Relaxed structures from a DFT study of Zn on Hf's site in HfSiO4 (I41/amd)

They can include metastable forms, forms that only their symmetry keeps from distorting, and reference structures, such as a clean host or a free molecule. Many lattices were held, and may come from another functional. Learned potentials proposed many of the starting structures, and made any amorphous part.

A supercell with the defect (29 Hf, 120 O, 30 Si and 1 Zn atoms, charge -1, net moment 1 μB), relaxed in HSE06:
180
Lattice="9.8718 3.2906 8.9562 3.2906 -9.8718 -8.9562 -3.2906 9.8718 -8.9562" pbc="T T T"
O -0.001 0.375 -16.616
Si -0.004 1.646 -15.641
O 1.225 -1.675 -15.247
O 1.211 1.647 -14.544
Hf 3.278 1.647 -14.186
O 3.295 -0.429 -13.774
O 0.001 3.73 -13.095
Si 3.296 -1.641 -12.689
Hf -0.001 1.644 -12.687
O 2.082 -4.958 -12.283
O 2.079 1.641 -12.263
O 4.505 1.637 -12.278
O 2.082 -1.64 -11.611
O 4.51 -1.639 -11.61
Si 3.291 -4.978 -11.181
Si 3.297 1.636 -11.191
Hf 0.004 4.938 -11.202
O -0.001 0.427 -10.784
O 6.585 0.43 -10.781
O 6.566 2.85 -10.79
O 0.002 2.861 -10.784
O 3.306 -6.156 -10.084
O 3.289 -3.722 -10.14
O 3.298 0.423 -10.108
O 3.295 2.851 -10.11
Hf 3.294 -1.671 -9.701
Si 0 1.644 -9.712
Si 6.581 1.646 -9.7
Hf 3.3 4.932 -9.706
Zn 3.225 -8.224 -9.524
O 1.215 -1.655 -9.297
O 5.37 -1.646 -9.291
O -1.21 4.946 -9.298
O 1.217 4.945 -9.3
O 5.347 4.934 -9.268
O 5.378 -4.921 -8.615
O 1.214 1.642 -8.631
O 5.365 1.644 -8.618
O 7.785 1.642 -8.612
O -1.2 8.216 -8.617
Hf 3.292 -4.995 -8.231
Si 6.581 -1.644 -8.207
Hf 3.296 1.636 -8.212
Si 0.004 4.946 -8.219
Si 6.592 4.933 -8.214
O 3.293 -2.871 -7.811
O 3.29 -0.439 -7.795
O 3.282 3.716 -7.796
O 3.285 6.149 -7.795
O 3.289 -6.955 -7.66
O 6.587 -2.856 -7.124
O 6.572 -0.432 -7.124
O 0.002 3.727 -7.149
O 6.584 3.724 -7.117
O 6.582 6.144 -7.118
O 0.009 6.154 -7.13
Hf -0.004 1.646 -6.756
Hf 6.57 -4.938 -6.719
Si 3.29 -1.664 -6.724
Hf 6.591 1.649 -6.714
Si 3.289 4.932 -6.718
Hf -0.01 8.236 -6.723
O 2.064 -4.908 -6.286
O 4.516 -4.905 -6.287
O 2.072 1.641 -6.309
O 4.502 1.645 -6.299
O 8.645 1.615 -6.284
O 2.076 8.235 -6.308
O 4.504 8.226 -6.306
O 2.075 -1.656 -5.641
O 4.501 -1.652 -5.635
O 8.659 -1.631 -5.639
O 2.074 4.934 -5.638
O 4.498 4.929 -5.631
O 8.653 4.935 -5.588
Si 3.29 -4.931 -5.227
Hf 6.583 -1.648 -5.223
Si 3.284 1.643 -5.226
Si 9.873 1.637 -5.227
Hf 6.586 4.937 -5.219
Hf -0.003 4.951 -5.228
Si 3.29 8.231 -5.226
O -0.02 0.428 -4.869
O -0.018 2.865 -4.87
O 6.593 -6.15 -4.814
O 6.598 -3.721 -4.807
O 6.57 0.429 -4.803
O 6.576 2.859 -4.803
O 0.011 7.015 -4.81
O 6.576 7.013 -4.808
O 9.862 -3.715 -4.156
O 3.289 -3.721 -4.134
O 3.284 0.432 -4.139
O 9.877 0.429 -4.133
O 9.873 2.85 -4.14
O 3.279 2.854 -4.137
O 3.286 7.016 -4.146
O 3.294 9.443 -4.144
Si -0.094 1.647 -3.815
Si 6.598 -4.938 -3.728
Hf 3.285 -1.651 -3.732
Hf 9.877 -1.65 -3.732
Si 6.589 1.644 -3.728
Hf 3.283 4.942 -3.732
Si 6.579 8.227 -3.728
O 1.209 -1.619 -3.329
O 5.368 -1.648 -3.321
O 7.794 -1.639 -3.321
O 1.21 4.912 -3.328
O 5.363 4.941 -3.317
O 7.791 4.939 -3.303
O 1.297 1.651 -2.896
O 5.376 -4.939 -2.655
O 7.795 8.226 -2.652
O 7.805 -4.94 -2.64
O 5.381 1.648 -2.636
O 7.8 1.645 -2.647
O 5.364 8.224 -2.649
Hf 9.904 -4.936 -2.205
Si 6.582 -1.645 -2.239
Hf 3.344 1.647 -2.191
Hf 9.88 1.639 -2.246
Si 6.574 4.944 -2.231
Hf 3.292 8.232 -2.237
O 3.289 -2.858 -1.83
O 9.857 -2.852 -1.835
O 3.314 -0.438 -1.834
O 9.876 -0.432 -1.825
O 3.312 3.734 -1.834
O 3.284 6.155 -1.83
O 6.581 -2.858 -1.158
O 6.581 -0.429 -1.159
O 6.575 3.726 -1.153
O 6.574 6.158 -1.151
O 6.578 10.306 -1.184
Si 3.295 -1.646 -0.747
Si 9.871 -1.648 -0.746
Hf 6.591 1.648 -0.735
Si 3.291 4.942 -0.747
Hf 6.582 8.254 -0.744
O 11.05 -4.937 -0.365
O 2.088 1.648 -0.429
O 4.512 1.648 -0.316
O 8.661 1.637 -0.338
O 4.502 8.229 -0.333
O 4.511 -1.642 0.332
O 8.654 -1.648 0.333
O 11.075 -1.644 0.343
O 4.507 4.941 0.332
O 8.657 4.937 0.326
Hf 6.583 -1.648 0.748
Si 3.237 1.649 0.716
Si 9.876 1.635 0.741
Hf 6.574 4.949 0.748
Hf 6.584 11.578 0.724
O 6.58 9.454 1.143
O 6.587 0.434 1.156
O 6.589 2.862 1.157
O 6.583 7.024 1.161
O 3.255 0.439 1.813
O 9.866 0.428 1.828
O 3.254 2.857 1.814
O 9.875 2.855 1.809
Hf 9.881 -1.654 2.239
Si 6.577 1.648 2.238
Si 6.581 8.249 2.231
O 5.364 4.935 2.642
O 7.79 4.94 2.644
O 5.36 1.645 3.311
O 7.792 1.643 3.318
O 7.796 8.243 3.313
Hf 9.869 1.633 3.73
Si 6.574 4.938 3.731
O 9.861 -0.431 4.149
O 6.572 3.718 4.801
Hf 6.583 1.654 5.225
O 8.662 1.671 5.631
O 8.628 4.937 6.213
Si 9.872 1.691 6.731
O 9.89 2.869 7.827
